Relaxed structures from a DFT study of interstitial Zn at the Ga core of the perfect 60° dislocation in GaAs (F-43m)

They can include metastable forms and reference structures, such as a clean host or a free molecule. Learned potentials proposed many of the starting structures, and made any amorphous part.

The defect in the dipole's cell (As288Ga288Zn), relaxed in r2SCAN:
577
Lattice="18.9511 -19.7375 -0.8986 22.6495 19.7375 0.508 0 0 16.0337" pbc="T T T"
As 24.75 -0.436 -0.187
Ga 26.945 0.515 -0.19
As 22.993 -3.714 0.018
Ga 18.327 -2.881 0.001
Ga 25.291 -2.867 0.027
Ga 23.171 -6.175 0.143
As 16.093 -3.756 0.087
As 20.656 -16.86 0.208
Ga 23.035 -16.025 0.206
As 23.194 -13.558 0.236
As 25.608 -10.272 0.231
Ga 20.925 -9.455 0.222
As 20.866 -6.995 0.164
As 27.955 -6.914 0.206
Ga 16.264 -6.196 0.224
As 30.326 -3.418 0.167
Ga 16.132 -16.035 0.263
As 16.279 -13.583 0.324
Ga 25.558 -12.764 0.252
Ga 18.583 -12.742 0.264
As 18.622 -10.288 0.266
Ga 27.953 -9.434 0.271
Ga 30.294 -5.97 0.269
Ga 14.068 -9.482 0.386
As 14.009 -7.061 0.39
Ga 11.643 -3.022 0.416
As 11.138 -0.647 0.387
As 11.785 -10.291 0.511
Ga 32.901 -2.745 0.487
Ga 9.474 -6.373 0.62
As 7.162 -7.054 0.725
As 9.471 -3.991 0.744
As 40.445 -0.438 0.661
As 33.532 -0.323 0.709
Ga 35.935 0.443 0.676
As 36.471 2.866 0.834
Ga 5.175 -2.859 0.875
Ga 1.213 0.441 1.046
Ga 32.13 3.976 1.018
Ga 34.444 7.042 0.96
As 5.72 -0.443 1.071
Ga 8.144 0.33 1.067
As 8.828 2.745 1.138
As 32.13 6.363 1.063
As 29.893 3.127 1.168
Ga 27.56 7.068 1.249
Ga 29.813 10.276 1.165
Ga 11.358 3.453 1.267
As 11.316 6.006 1.251
Ga 13.651 6.929 1.328
As 13.658 9.453 1.275
As 27.523 9.488 1.262
Ga 25.335 13.584 1.342
Ga 25.431 3.755 1.438
As 18.403 6.152 1.413
As 25.306 6.196 1.369
Ga 20.709 6.982 1.411
As 20.67 9.443 1.379
Ga 16.007 10.27 1.353
Ga 22.974 10.28 1.356
As 23.031 12.736 1.38
As 16.072 12.753 1.357
Ga 18.431 13.555 1.399
As 25.51 16.036 1.418
As 14.44 -0.544 1.547
As 16.248 2.836 1.467
As 23.199 2.864 1.523
Ga 18.55 3.687 1.5
As 18.648 16.019 1.463
Ga 21.014 16.861 1.468
Ga 16.667 0.387 1.673
As 21.331 -0.443 1.771
As 28.255 -0.35 1.802
Ga 23.577 0.424 1.77
As 19.507 -3.72 2.028
Ga 21.779 -2.882 1.993
Ga 30.267 0.899 2.016
As 26.593 -3.652 2.063
Ga 14.927 -2.93 2.073
Ga 28.941 -2.766 2.109
Ga 19.546 -16.023 2.219
Ga 22.043 -12.734 2.24
As 22.093 -10.268 2.228
Ga 24.423 -9.452 2.225
As 17.416 -7.017 2.228
As 24.384 -6.976 2.162
Ga 19.692 -6.173 2.16
Ga 26.71 -6.132 2.185
As 17.209 -16.884 2.254
As 19.714 -13.565 2.26
Ga 15.182 -12.732 2.343
As 29.119 -10.313 2.294
Ga 17.482 -9.462 2.276
As 31.475 -6.877 2.302
As 15.198 -10.298 2.374
Ga 12.869 -6.268 2.412
Ga 33.857 -6.121 2.449
As 12.746 -3.855 2.4
Ga 10.638 -9.524 2.538
As 34.018 -3.636 2.507
As 10.612 -7.126 2.598
Ga 36.46 -2.866 2.563
As 36.985 -0.434 2.673
Ga 39.367 0.42 2.671
Ga 32.569 0.719 2.742
Ga 6.076 -6.211 2.753
Ga 8.463 -3.097 2.79
As 6.162 -3.78 2.853
Ga 35.463 3.785 2.856
As 35.541 6.207 2.941
As 2.289 -0.419 3.04
As 33.174 3.075 2.976
As 9.051 -0.73 3.094
Ga 4.663 0.435 3.073
As 5.214 2.864 3.105
Ga 7.66 3.622 3.137
Ga 30.994 7.115 3.092
As 30.964 9.516 3.148
Ga 28.756 3.905 3.191
As 7.763 6.114 3.162
As 28.716 6.311 3.241
Ga 10.141 6.895 3.234
As 12.666 2.706 3.31
Ga 12.487 10.328 3.257
Ga 26.396 10.297 3.285
As 26.429 12.734 3.329
Ga 13.143 0.235 3.43
As 26.592 2.918 3.443
Ga 14.984 3.639 3.428
As 14.877 6.126 3.357
As 21.879 6.161 3.423
Ga 17.206 6.964 3.404
Ga 24.157 7.011 3.376
As 17.182 9.439 3.365
As 24.112 9.457 3.354
Ga 19.511 10.261 3.384
As 19.579 12.725 3.398
Ga 21.907 13.561 3.395
Ga 24.446 16.886 3.439
As 19.758 2.859 3.532
Ga 22.032 3.707 3.51
As 22.114 16.018 3.459
As 17.882 -0.446 3.729
Ga 20.137 0.412 3.73
As 24.816 -0.428 3.799
Ga 27.039 0.503 3.757
As 23.007 -3.706 4.022
Ga 18.324 -2.88 4.009
Ga 25.312 -2.866 4.025
Ga 23.176 -6.17 4.149
As 16.091 -3.757 4.095
As 20.657 -16.86 4.214
Ga 23.035 -16.025 4.212
As 23.195 -13.557 4.243
As 25.608 -10.272 4.239
Ga 20.927 -9.452 4.23
As 20.87 -6.992 4.172
As 27.956 -6.914 4.213
Ga 16.263 -6.197 4.232
As 30.331 -3.428 4.191
Ga 16.131 -16.036 4.271
As 16.279 -13.582 4.332
Ga 25.558 -12.763 4.26
Ga 18.584 -12.741 4.272
As 18.624 -10.286 4.274
Ga 27.953 -9.434 4.278
Ga 30.3 -5.985 4.277
Ga 14.068 -9.483 4.393
As 14.009 -7.062 4.398
Ga 11.644 -3.022 4.425
As 11.138 -0.647 4.395
As 11.784 -10.293 4.519
Ga 32.876 -2.74 4.494
Ga 9.474 -6.372 4.629
As 7.161 -7.052 4.734
As 40.455 -0.441 4.656
As 33.504 -0.316 4.715
Ga 35.923 0.444 4.685
As 9.47 -3.99 4.753
As 36.468 2.867 4.839
Ga 5.178 -2.859 4.883
Ga 1.221 0.441 5.048
Ga 32.141 3.963 5.011
Ga 34.444 7.04 4.967
As 5.719 -0.443 5.08
Ga 8.141 0.329 5.076
As 8.827 2.743 5.146
As 32.132 6.352 5.069
As 29.909 3.096 5.168
Ga 29.812 10.279 5.174
Ga 11.357 3.453 5.275
As 11.316 6.006 5.26
Ga 13.65 6.928 5.337
Ga 27.564 7.065 5.267
As 13.656 9.45 5.283
As 27.524 9.486 5.276
Ga 25.337 13.583 5.35
Ga 25.444 3.744 5.443
As 18.403 6.15 5.422
As 25.311 6.188 5.375
Ga 20.708 6.981 5.421
As 20.671 9.441 5.389
Ga 16.004 10.27 5.357
Ga 22.975 10.28 5.366
As 23.033 12.735 5.39
As 16.067 12.757 5.357
Ga 18.429 13.552 5.401
As 25.515 16.035 5.427
As 16.247 2.836 5.477
As 23.208 2.862 5.529
Ga 18.549 3.686 5.509
As 18.633 16.016 5.457
Ga 21.009 16.86 5.469
As 14.437 -0.545 5.557
Ga 16.663 0.387 5.684
As 21.355 -0.438 5.768
As 28.27 -0.356 5.812
Ga 23.611 0.423 5.758
As 19.508 -3.717 6.032
Ga 21.78 -2.88 5.993
As 26.596 -3.652 6.071
Ga 14.926 -2.931 6.081
Ga 28.946 -2.772 6.132
Ga 30.276 0.891 6.096
Ga 19.55 -16.022 6.225
Ga 22.045 -12.733 6.248
As 22.094 -10.267 6.236
Ga 24.424 -9.451 6.232
As 17.417 -7.015 6.236
As 24.385 -6.975 6.169
Ga 19.694 -6.171 6.167
Ga 26.711 -6.132 6.192
As 17.215 -16.882 6.259
As 19.716 -13.563 6.268
As 29.119 -10.313 6.302
Ga 17.484 -9.46 6.283
As 31.475 -6.88 6.314
Ga 15.185 -12.729 6.351
As 15.2 -10.296 6.382
Ga 12.868 -6.268 6.42
As 12.746 -3.856 6.409
Ga 10.638 -9.525 6.546
Ga 33.859 -6.128 6.455
As 34.023 -3.644 6.49
As 10.612 -7.127 6.606
Ga 36.467 -2.871 6.568
As 37.018 -0.442 6.655
Ga 39.39 0.42 6.665
Ga 6.075 -6.21 6.764
Ga 8.463 -3.098 6.8
Ga 32.597 0.729 6.773
As 6.162 -3.779 6.864
Ga 35.473 3.79 6.863
As 35.543 6.211 6.949
As 2.288 -0.418 7.048
As 33.181 3.086 6.984
As 9.051 -0.73 7.103
Ga 4.663 0.436 7.082
As 5.214 2.864 7.113
Ga 7.659 3.622 7.145
Ga 30.993 7.114 7.094
Ga 28.781 3.874 7.206
As 7.763 6.114 7.17
Ga 10.141 6.894 7.242
As 30.963 9.514 7.154
As 12.665 2.706 7.319
As 28.724 6.288 7.252
Ga 12.487 10.326 7.266
Ga 26.394 10.301 7.294
As 26.428 12.737 7.339
Ga 13.14 0.235 7.438
Ga 14.983 3.639 7.436
As 14.876 6.126 7.366
As 21.88 6.159 7.43
Ga 17.205 6.965 7.41
Ga 24.158 7.005 7.382
As 17.182 9.44 7.369
As 24.113 9.454 7.363
Ga 19.51 10.261 7.39
As 19.578 12.725 7.402
Ga 21.906 13.562 7.401
Ga 24.446 16.887 7.444
As 19.761 2.858 7.539
As 26.601 2.914 7.454
Ga 22.035 3.703 7.515
As 22.112 16.019 7.461
As 17.891 -0.445 7.733
Ga 20.15 0.411 7.73
As 24.814 -0.43 7.805
Ga 27.035 0.501 7.762
As 22.995 -3.709 8.024
Ga 18.327 -2.88 8.016
Ga 25.294 -2.87 8.021
As 16.094 -3.756 8.103
As 20.658 -16.859 8.221
Ga 23.036 -16.024 8.221
As 25.608 -10.272 8.247
Ga 20.928 -9.452 8.238
As 20.869 -6.993 8.179
As 27.956 -6.915 8.22
Ga 16.264 -6.196 8.24
Ga 23.174 -6.172 8.156
As 30.326 -3.423 8.21
Ga 16.143 -16.031 8.278
As 16.283 -13.579 8.34
As 23.195 -13.557 8.251
Ga 25.558 -12.763 8.268
Ga 18.587 -12.739 8.28
As 18.624 -10.285 8.282
Ga 27.953 -9.435 8.286
Ga 30.296 -5.978 8.284
Ga 14.069 -9.482 8.401
As 14.009 -7.061 8.406
Ga 11.643 -3.022 8.434
As 11.136 -0.647 8.407
As 11.784 -10.291 8.527
Ga 32.906 -2.775 8.501
Ga 9.473 -6.374 8.638
As 7.161 -7.055 8.743
As 33.617 -0.356 8.671
As 40.455 -0.439 8.664
Ga 36.004 0.445 8.672
As 9.47 -3.991 8.762
As 36.483 2.873 8.844
Ga 5.174 -2.858 8.893
Ga 32.136 3.981 9.006
Ga 34.446 7.042 8.975
As 5.718 -0.442 9.089
Ga 8.142 0.33 9.085
Ga 1.22 0.441 9.057
As 32.128 6.366 9.078
As 8.827 2.745 9.155
As 29.922 3.081 9.216
Ga 29.813 10.275 9.183
Ga 11.357 3.453 9.284
As 11.316 6.006 9.268
Ga 13.65 6.929 9.346
Ga 27.562 7.063 9.269
As 13.658 9.452 9.292
As 27.523 9.484 9.28
As 18.402 6.152 9.43
As 25.311 6.184 9.382
Ga 20.708 6.982 9.428
As 20.669 9.443 9.397
Ga 16.007 10.268 9.362
Ga 22.973 10.28 9.373
As 23.03 12.736 9.398
As 16.072 12.75 9.36
Ga 18.431 13.552 9.406
Ga 25.334 13.586 9.358
As 25.508 16.038 9.436
As 16.247 2.836 9.484
As 23.208 2.86 9.535
Ga 18.55 3.687 9.516
Ga 25.445 3.74 9.452
As 18.647 16.016 9.459
Ga 21.015 16.861 9.473
As 14.44 -0.545 9.564
Ga 16.668 0.387 9.689
As 21.353 -0.44 9.774
As 28.272 -0.343 9.819
Ga 23.608 0.421 9.766
As 19.508 -3.718 10.041
Ga 21.781 -2.881 10.002
Ga 30.362 0.814 9.995
As 26.549 -3.66 10.067
Ga 14.928 -2.931 10.089
Ga 28.867 -2.77 10.108
Ga 19.553 -16.022 10.235
As 22.093 -10.269 10.245
Ga 24.421 -9.454 10.241
As 17.417 -7.015 10.244
As 24.38 -6.979 10.177
Ga 19.694 -6.172 10.175
Ga 26.704 -6.136 10.195
As 17.219 -16.881 10.269
As 19.717 -13.563 10.277
Ga 22.046 -12.734 10.256
As 29.12 -10.31 10.311
Ga 17.484 -9.46 10.292
As 31.49 -6.869 10.312
Ga 15.188 -12.728 10.359
As 15.2 -10.295 10.39
Ga 12.868 -6.269 10.429
As 12.747 -3.856 10.417
Ga 33.88 -6.109 10.455
As 34.037 -3.647 10.495
Ga 10.637 -9.526 10.556
As 10.612 -7.128 10.615
Ga 36.456 -2.89 10.56
As 37.028 -0.455 10.67
Ga 39.396 0.42 10.68
Ga 32.789 0.76 10.673
Ga 6.074 -6.211 10.771
Ga 8.462 -3.097 10.808
As 6.16 -3.78 10.871
Ga 35.483 3.795 10.868
As 33.175 3.127 10.987
As 35.544 6.215 10.957
As 9.05 -0.73 11.112
As 2.283 -0.417 11.059
Ga 4.659 0.436 11.091
As 5.213 2.864 11.122
Ga 30.986 7.111 11.11
Ga 7.659 3.622 11.154
Ga 28.765 3.883 11.234
As 7.764 6.115 11.178
As 30.963 9.511 11.165
As 12.667 2.707 11.327
As 28.713 6.295 11.257
Ga 10.141 6.895 11.252
Ga 12.489 10.33 11.276
Ga 26.394 10.3 11.299
As 26.427 12.736 11.345
Ga 13.144 0.235 11.447
Ga 14.985 3.639 11.444
As 14.877 6.127 11.374
As 21.879 6.159 11.437
Ga 17.205 6.968 11.42
Ga 24.158 7.006 11.388
As 17.18 9.445 11.38
As 24.112 9.454 11.369
Ga 19.509 10.264 11.4
As 19.574 12.729 11.413
Ga 21.903 13.564 11.41
As 19.76 2.858 11.545
As 26.591 2.909 11.465
Ga 22.033 3.703 11.521
As 22.104 16.022 11.474
Ga 24.439 16.888 11.455
As 17.889 -0.447 11.74
Ga 20.147 0.41 11.736
As 24.812 -0.428 11.811
Ga 27.04 0.496 11.8
As 22.993 -3.71 12.038
Ga 18.327 -2.881 12.025
Ga 25.29 -2.866 12.041
As 16.093 -3.757 12.112
As 20.657 -16.861 12.233
Ga 23.035 -16.025 12.231
Ga 20.928 -9.452 12.247
As 20.868 -6.992 12.188
As 27.948 -6.908 12.231
Ga 16.263 -6.198 12.248
Ga 23.173 -6.172 12.166
As 30.258 -3.354 12.172
Ga 31.046 -0.783 12.24
Ga 16.154 -16.02 12.287
As 16.287 -13.572 12.35
As 23.195 -13.558 12.26
Ga 25.558 -12.764 12.277
Ga 18.59 -12.736 12.289
As 18.625 -10.283 12.291
As 25.606 -10.272 12.256
Ga 27.953 -9.436 12.296
Ga 30.306 -6.019 12.294
Ga 14.066 -9.486 12.41
As 14.008 -7.064 12.415
Ga 11.644 -3.022 12.441
As 11.138 -0.647 12.412
As 11.781 -10.298 12.536
Zn 33.117 -2.748 12.527
Ga 9.474 -6.373 12.646
As 40.449 -0.441 12.684
As 33.623 -0.28 12.749
Ga 36.055 0.48 12.686
As 7.161 -7.053 12.751
As 9.471 -3.991 12.769
Ga 5.173 -2.859 12.9
As 36.491 2.897 12.858
Ga 32.112 3.952 13.049
Ga 34.438 7.033 12.986
As 5.715 -0.442 13.098
Ga 8.138 0.329 13.093
Ga 1.216 0.44 13.07
As 32.123 6.343 13.086
As 8.826 2.744 13.164
As 29.897 3.053 13.2
Ga 29.812 10.277 13.191
Ga 11.358 3.453 13.292
As 11.317 6.007 13.277
Ga 27.558 7.071 13.276
As 13.659 9.454 13.301
As 27.521 9.49 13.288
As 18.403 6.153 13.438
As 25.308 6.188 13.39
Ga 13.651 6.93 13.354
Ga 20.709 6.983 13.436
As 20.669 9.444 13.405
Ga 16.005 10.28 13.375
Ga 22.973 10.281 13.38
As 23.029 12.737 13.406
As 16.068 12.766 13.377
Ga 18.428 13.56 13.42
Ga 25.333 13.585 13.366
As 25.508 16.037 13.443
As 16.248 2.836 13.492
As 23.2 2.86 13.544
Ga 18.55 3.687 13.524
Ga 25.434 3.743 13.459
As 18.623 16.023 13.478
Ga 20.998 16.86 13.487
As 14.441 -0.545 13.572
Ga 16.668 0.386 13.698
As 21.347 -0.442 13.782
Ga 23.601 0.421 13.773
As 28.144 -0.336 13.927
Ga 21.779 -2.882 14.015
As 19.507 -3.719 14.052
As 26.553 -3.664 14.094
Ga 14.928 -2.931 14.098
Ga 28.867 -2.75 14.145
Ga 30.238 0.798 14.06
Ga 19.549 -16.023 14.245
As 24.378 -6.981 14.187
Ga 19.693 -6.173 14.185
Ga 26.702 -6.139 14.217
As 17.214 -16.883 14.281
As 19.715 -13.565 14.286
Ga 22.044 -12.735 14.266
As 22.091 -10.27 14.254
As 29.12 -10.309 14.32
Ga 17.482 -9.462 14.301
Ga 24.42 -9.456 14.251
As 17.416 -7.016 14.253
As 31.49 -6.865 14.339
Ga 15.184 -12.731 14.369
As 15.198 -10.297 14.399
Ga 12.868 -6.269 14.437
As 12.747 -3.856 14.425
Ga 33.88 -6.102 14.486
Ga 10.637 -9.527 14.563
As 10.612 -7.128 14.622
As 34.052 -3.637 14.558
Ga 36.46 -2.884 14.608
As 37.002 -0.446 14.705
Ga 39.378 0.42 14.697
Ga 6.075 -6.21 14.779
Ga 8.462 -3.098 14.816
Ga 32.577 0.743 14.796
As 6.161 -3.779 14.879
Ga 35.466 3.786 14.888
As 33.169 3.094 15.014
As 35.541 6.208 14.967
As 9.052 -0.73 15.118
As 2.283 -0.418 15.07
Ga 4.659 0.436 15.101
As 5.213 2.864 15.131
Ga 30.987 7.108 15.115
Ga 7.659 3.622 15.162
Ga 28.758 3.885 15.205
As 7.764 6.115 15.187
As 30.963 9.51 15.171
As 12.666 2.707 15.335
As 28.711 6.296 15.259
Ga 10.142 6.896 15.26
Ga 12.49 10.332 15.282
Ga 26.394 10.302 15.309
As 14.877 6.127 15.382
As 21.879 6.16 15.446
Ga 17.206 6.969 15.427
Ga 24.156 7.008 15.397
As 17.18 9.445 15.388
As 24.111 9.456 15.378
Ga 19.509 10.265 15.408
As 19.575 12.73 15.422
As 26.427 12.737 15.354
Ga 21.903 13.564 15.42
Ga 13.143 0.235 15.453
As 26.578 2.928 15.48
Ga 14.985 3.639 15.452
Ga 22.031 3.704 15.533
As 22.103 16.022 15.481
Ga 24.439 16.886 15.463
As 19.758 2.858 15.555
Ga 20.147 0.411 15.748
As 17.889 -0.446 15.75
